Computed values

Compound & Space group & System & Theory & Remark & Result \\
\hline
TlAlPAs & R3m & - & PBEsol & - & volume per atom 25 A^3/atom \\
Zr$_2$ZnAgIn$_2$ & P$\bar{6}$m2 & - & HSE06 & doubtful: the cell and its end members may not have kept one structure & formation energy referenced to the P63/mmc phases of ZrAgIn and ZrZnIn 0.476 meV per atom \\
wurtzite GaP & - & +0.5% biaxial strain parallel to (11$\bar{2}$0) & LDA & - & strain-induced change in total energy 0.610 meV per atom; direction-averaged in-plane stress σ$_{ip}$ (positive for tension) 0.981 GPa \\
Ba$_2$CuZn & R3m & - & rVV10 & - & frequency of the lowest Γ-point optical mode (negative values denote imaginary frequencies) 45.34 cm⁻¹ \\